r2SCAN+rVV10 gives the reaction N-H* + Ru(EtCp)2 → N-Ru(EtCp)* + EtCpH (Ru(EtCp)2 = bis(ethylcyclopentadienyl)ruthenium) on amorphous Si3N4 with 4.3×10¹⁴ cm⁻² NH2 and 4.3×10¹⁴ cm⁻² NH (1.16 nm² cell) (remark: its edge-sharing tetrahedra may be unusually reactive; one patch of a glass that a learned potential made; the slab has a lower form) a bond distance of the new Ru-N bond in the final state of 1.99 Å.